Calculated properties

formula, space group, case, method, quadrupole coupling eQVzz/h of ⁶⁷Zn [MHz], net spin on the atom (in its Voronoi cell) [electrons]
wurtzite ZnO, P63mc, "Cu on Zn's site next to Li on Zn's site, charge -1, spin 1/2, about Cs symmetry, nucleus: Zn with 4 O at 1.94 to 1.99 Å, 3.13 Å from the atom with the most spin, mean of 2 alike", DD-PBE0 on HSE06 geometries, -7.76, 0.001
β-Ga2O3, -, "(Al_Ga + Zn_Ga) complex, charge 0, spin 1/2, on the Ga site with 4 O at a mean 1.84 Å and the Ga site with 6 O at a mean 2.00 Å, about C1 symmetry, nucleus: Zn with 4 O at 1.89 to 2.03 Å, part of the defect, 2.03 Å from the atom with the most spin", r2SCAN on HSE06 geometries, 25.5, 0.012